Simulation summary

compound & theory & remark & maximum possible log10 k∞ at 200 °C, k∞ in s⁻¹ & maximum possible log10 k∞ at 300 °C, k∞ in s⁻¹ & maximum possible log10 k∞ at 400 °C, k∞ in s⁻¹ \\
\hline
the gas-phase reaction AlMe2(NHtBu) → AlMe2 + NHtBu & a collision-limit estimate on ωB97M-V//PBE0-D3(BJ) & not checked against measurements & -28.2 & -19.8 & -13.9 \\
gas-phase reaction V(O)H3 → V(O)H2 + H & a collision-limit estimate on r2SCAN-D4//PBE0-D3(BJ) & not checked against measurements & -7.5 & -3.2 & -0.1 \\